First-principles data

Ta3GeN [Cmcm, No. 63], neutral missing Ta atom (17-fold site), 30-atom cell
functional: r²SCAN+SOC
average DOS within approximately ±0.4 eV of the Fermi level: 0.434 states/eV per atom

Zr2NiGeSi [C2/m, No. 12]
functional: BEEF-vdW
computed E_gap: 0.00 eV

B2 CoAl, Ni-for-Co substitution, 1 in 16
functional: DFT (LDA)
remark: doubtful: it includes the strain energy of another functional's geometry
energy of substitution: 0.14 eV

SrNi4Cu8 [I4/mmm], Co substituting for Cu (9-fold site), 6.25% Co
functional: DFT-r2SCAN
average DOS within approximately ±0.4 eV of the Fermi level: 0.616 states/eV per atom
spin polarization near the Fermi level: -15.58 %
largest single-site spin moment (m_max): 1.913 μ_B

CsMgH3 [R-3m, No. 166], O-for-H substitution (site 1 of 2), 3.7% O
functional: DFT-PBEsol
remark: doubtful: the moment doesn't fit the electron count, so bands are partly filled on this k-mesh
net magnetic moment of the simulation cell (spin only): 0.824 μ_B
largest single-site spin moment (m_max): 0.120 μ_B

WRu12 [Im-3], (001) surface, 7.1 Å film
functional: HISS
computed E_gap: 0.00 eV

TaNb2As [I-4, No. 82]
functional: DFT-HSE06
computed E_gap: 0.00 eV

AlP3 [R-3m, No. 166], (10-11) surface, 10.2 Å film
functional: HSE12
remark: doubtful: it includes the strain energy of another functional's geometry
surface formation energy: 0.50 J/m^2

LiTlZnSe2 [C2/m, No. 12], neutral Zn antisite on the Tl site, 30-atom cell, from the pure elements
functional: r²SCAN+rVV10
E_form: 1.81 eV

Y4CuIn [P21/m, No. 11], Sc-for-Y substitution (12-fold site), 1 in 16
functional: DFT (LDA)
average DOS within approximately ±0.4 eV of the Fermi level: 1.069 states/eV per atom

Sr2Ti2AsSbOF2 [I4mm, No. 107], Cl-for-O substitution, 1 in 4
functional: MACE-MPA-0 (machine-learned potential)
energy of substitution: 3.85 eV

ZrNbMoN3 [P-3m1, No. 164], Sn-for-Mo substitution, 1 in 8
functional: DFT-r2SCAN
average DOS within approximately ±0.4 eV of the Fermi level: 0.382 states/eV per atom

RbFeGaF6 [P312, No. 149], neutral interstitial O, 27-atom cell
functional: DFT-PBEsol
net magnetic moment of the simulation cell (spin only): 14 μ_B
largest single-site spin moment (m_max): 3.796 μ_B

Hf5Zn [P4/mmm, No. 123], (110) surface, 6.7 Å film
functional: DFT-r2SCAN
work function Φ: 4.14 eV

Ga2Al5As7 [Imm2, No. 44], neutral Al self-interstitial, 28-atom cell, from the pure elements
functional: DFT-r2SCAN
E_form: 3.50 eV

In4AsSb3 [C2/m, No. 12], (010) surface, 4.2 Å film
functional: DFT-r2SCAN
surface formation energy: 0.37 J/m^2

Pt2Pd [I4/mmm, No. 139], Ni-for-Pt substitution, 1 in 18
functional: optB88-vdW
average DOS within approximately ±0.4 eV of the Fermi level: 1.557 states/eV per atom
spin polarization near the Fermi level: -5.11 %
largest single-site spin moment (m_max): 0.730 μ_B

LuAl3C3 [P63/mmc]
functional: DFT-HSE06
computed widest gap in the density of states around EF: 0.704 eV
computed energy separation between the highest filled and lowest empty states: 0.704 eV

ilmenite-type ZnSiO3 [R-3], Cd substituting for Zn, 1 in 8
functional: DFT-r2SCAN
energy of substitution: 1.20 eV

MgSn3Zn2O6 [Cm, No. 8]
functional: DD-RSH-CAM
computed widest gap in the density of states around EF: 3.842 eV
computed energy separation between the highest filled and lowest empty states: 3.842 eV

Mg2AgInS4 [Cm], neutral Mg vacancy (site 2 of 2), 32-atom cell
functional: r²SCAN+D3(BJ)-ATM
remark: doubtful: the moment doesn't fit the electron count, so bands are partly filled on this k-mesh
net magnetic moment of the simulation cell (spin only): 0.805 μ_B
largest single-site spin moment (m_max): 0.207 μ_B

Hg2SeS [P21/m, No. 11]
functional: HSE06+D3(BJ)
computed E_gap: 2.06 eV

Hf4TaN4 [I4/m, No. 87]
functional: WC
average DOS within approximately ±0.2 eV of the Fermi level: 0.296 states/eV per atom

SrPd2Sb [Pnma, No. 62], (100) surface, 11.6 Å film
functional: MS-PBEl
average DOS within approximately ±0.2 eV of the Fermi level: 0.566 states/eV per atom